Q: What does r2SCAN+rVV10 with HSE06 band edges give for a Mn-for-Cd substitution in Cd8Te7Se (F-43m, cubic) (Wyck. 16e, frac. coords 0.13 0.13 0.13, defect's lowest-energy growth limit)?
A: The formation energy with Fermi level in mid gap is 0.35 eV.

Task: estimate the r2SCAN with HSE06 band edges result for K on Ba's site in NaBa3TaO6 (R-3c) (in the growth that favours it most).
Answer: formation energy with Fermi level in mid gap -0.49 eV

Task: estimate the r2SCAN with HSE06 band edges result for a native Ba interstitial in rock-salt BaO (at the defect's most favorable μ limit) (remark: further charges may be stable).
Answer: formation energy with Fermi level in mid gap 1.87 eV

Q: What does r2SCAN with HSE06 band edges give for a Nb-for-U substitution in PbUO4 (Pbcm, orthorhombic) (at the defect's most favorable μ limit)?
A: The formation energy with Fermi level in mid gap is 0.62 eV.